* NbOF2 → NbF2 + O (gas phase): r²SCAN-D4//ωB97X-D3(BJ) (remark: not checked against measurements) bond dissociation energy at 0 K 7.36 eV
* gas-phase dissociative electron attachment e⁻ + AlMe2(OSiH3) → AlMe(OSiH3)⁻ + CH3: B2GP-PLYP-D3(BJ)//ωB97X-D3(BJ) (remark: not checked against measurements) thermochemical threshold energy at 0 K 2.28 eV
* aqueous conversion of [Ca(C2O4)(H2O)6] (dodecahedral, singlet, ligand bound by 2 carboxyl O) to [Ca(C2O4)(H2O)5] (pentagonal bipyramidal, singlet, ligand bound by 2 carboxyl O), balanced by liquid water; ligand, in any protonation state: oxalate: r²SCAN-D4/SMD//B3LYP-D4 with no outer waters (remark: not checked against measurements) standard Gibbs energy change at 25 °C -6.7 kJ/mol
* Re (rhenium) (P63/mmc), vacancy-assisted copper migration, on the Re sublattice, in a pair with one Re vacancy: DFT-r2SCAN (remark: not checked against measurements) migration barrier (in all three dimensions) 1.76 eV, top of the highest hop in which the guest moves (above the lowest guest-vacancy pair) 1.66 eV, solute-vacancy binding energy (positive if they attract) 0.09 eV
* aqueous Ge-O scission with HF2⁻ as the etching species (Ge(OH)2F-OGe(OH)3 cluster for GeO2), microsolvated by 3 extra waters, 1 mol/L etchant, associative route, not the most favorable path found: LC-ωPBE-D3(BJ)/SMD//B3LYP-D4 (remark: this method missed its lab check) Gibbs energy barrier at 25 °C (largest rise from the reactants or any minimum reached first) 45.4 kJ/mol
* hydroxylated α-Al2O3(0001), with 5.1 terminal OH and 5.1 bridging OH per nm², reaction O-H* + SiMe3(NMe2) → O-SiMe3* + HNMe2 (first ligand exchange), 1.37 nm² cell: r²SCAN+rVV10 Bader charge of the reacting O atom at the transition state -1.56 e, Bader charge of the reacting H atom at the transition state 0.54 e, Bader charge of the reacting Si atom at the transition state 2.98 e, Bader charge of the reacting N atom at the transition state -1.40 e
* Ir-Al compound IrAl (Pm-3m), unsupported (111) film with a thickness of 3.03 nm, made, 35 atomic layers, Al-terminated on both sides, T = 300 K, transport along [10-1], projected onto atomic spheres: DFT-r2SCAN share of the ballistic conductance (layer 7 from the top, Al) 0.3 %, share of the ballistic conductance (layer 8 from the top, Ir) 4.7 %, share of the ballistic conductance (layer 9 from the top, Al) 0.2 %, share of the ballistic conductance (layer 10 from the top, Ir) 4.2 %, share of the ballistic conductance (layer 11 from the top, Al) 0.2 %, share of the ballistic conductance (layer 12 from the top, Ir) 4.0 %
* palladium boride Pd3B (Pnma), relaxed using the r2SCAN functional, c the shortest axis and b the longest: LAK + Boltzmann transport with a constant mean free path (remark: the same calculation in r2SCAN missed its lab check) apparent carrier density from the size of the mean Hall coefficient at 295 K 4.83 ×10²² cm⁻³, Hall mobility at 295 K per nm of mean free path 0.991 cm²/(V s)